Computed values

Y11Pd4Cd9 in Cmmm, (110) surface | r²SCAN | work function: 3.32 eV